Crystal & Space group & System & Theory & Remark & Result \\
\hline
ZrRh2Pd & P4/mmm & - & WC & - & atomic volume 15 Å³/atom \\
ScNb$_{2}$Si & #123 & lattice parameters set to ScNb$_{2}$Al values & DFT-PBEsol & doubtful & mean carrier speed at the Fermi energy 2.866 10⁵ m/s \\
CoNiAgAl & Pmm2 & - & DFT-PBEsol & - & magnetic moment per atom 0.3 μB/atom \\
Pd$_{3}$CuAg$_{2}$O$_{6}$ & #10 & - & DFT-r2SCAN & - & lowest zone-center optical phonon frequency (negative if imaginary) 86.13 cm-1 \\